First-principles data

When interstitial H in U2Ir3Ga (P63/mmc) is calculated with r2SCAN, the binding energy of one added H atom is -0.41 eV, the volume that one added H atom takes up is 4.0 Å³ and the change of the cell's net moment with one H atom added is 0.16 μB.
When a H interstitial in hcp iron (P63/mmc) is calculated with r2SCAN, the binding energy of one added H atom is 0.11 eV, the volume that one added H atom takes up is 1.3 Å³, the change of the cell's net moment with one H atom added is -0.53 μB and the net moment lost on adding one H atom is 0.53 μB.
We ran r2SCAN on interstitial H in Nb2RuB2 (P4/mnc) and found that its binding energy of one added H atom is -0.03 eV, its volume that one added H atom takes up is 1.8 Å³ and its change of the cell's net moment with one H atom added is 0.00 μB.
When a H interstitial in orthorhombic NbW2Mo (Immm) is calculated with r2SCAN, the binding energy of one added H atom is -0.31 eV, the volume that one added H atom takes up is 2.9 Å³ and the change of the cell's net moment with one H atom added is 0.00 μB.
When a H interstitial in orthorhombic Y3TaN4 (Cmmm) is calculated with r2SCAN, the binding energy of one added H atom is -0.60 eV, the volume that one added H atom takes up is 4.5 Å³ and the change of the cell's net moment with one H atom added is 0.00 μB.
We ran r2SCAN on interstitial H in Sc8ZrN6 (R-3) and found that its binding energy of one added H atom is 0.70 eV, its volume that one added H atom takes up is -0.8 Å³ and its change of the cell's net moment with one H atom added is 0.00 μB.
When a H interstitial in tetragonal CuAl8 (I4/mmm) is calculated with r2SCAN, the binding energy of one added H atom is -0.73 eV, the volume that one added H atom takes up is 3.8 Å³ and the change of the cell's net moment with one H atom added is 0.00 μB.
When a H interstitial in rhombohedral Ba4HfO6 (R-3c) is calculated with r2SCAN, the binding energy of one added H atom is -1.50 eV, the volume that one added H atom takes up is 9.0 Å³ and the change of the cell's net moment with one H atom added is 1 μB.
When interstitial H in Ti3Se (Cmcm) is calculated with r2SCAN, the binding energy of one added H atom is 0.63 eV, the volume that one added H atom takes up is 0.5 Å³ and the change of the cell's net moment with one H atom added is 0.00 μB.
We ran r2SCAN on a H interstitial in monoclinic Ti2V2C3 (C2/m) and found that its binding energy of one added H atom is 0.49 eV, its volume that one added H atom takes up is 0.1 Å³ and its change of the cell's net moment with one H atom added is 0.00 μB.
We ran r2SCAN on interstitial H in YSc3O6 (Ia-3) and found that its binding energy of one added H atom is -2.39 eV, its volume that one added H atom takes up is 1.8 Å³ and its change of the cell's net moment with one H atom added is 1 μB.
We ran r2SCAN on a H interstitial in hexagonal LuPtIn (P-62m) and found that its binding energy of one added H atom is 0.36 eV, its volume that one added H atom takes up is 2.9 Å³ and its change of the cell's net moment with one H atom added is 0.00 μB.
We ran r2SCAN on interstitial H in SmPdSn (Pnma) (remark: 4f moments left out) and found that its binding energy of one added H atom is 0.24 eV, its volume that one added H atom takes up is 0.5 Å³ and its change of the cell's net moment with one H atom added is 0.00 μB.
When a H interstitial in cubic BaPdSi (P213) is calculated with MS2 (remark: in a cell of 12 atoms), the binding energy of one added H atom is 0.20 eV and the volume that one added H atom takes up is 2.9 Å³.
When a H interstitial in monoclinic Ir2Ge5 (C2/c) is calculated with r2SCAN, the binding energy of one added H atom is -0.27 eV, the volume that one added H atom takes up is 6.4 Å³ and the change of the cell's net moment with one H atom added is 0.00 μB.
When a H interstitial in antiperovskite Sc3InN is calculated with r2SCAN, the binding energy of one added H atom is -0.27 eV, the volume that one added H atom takes up is 1.0 Å³ and the change of the cell's net moment with one H atom added is 0.00 μB.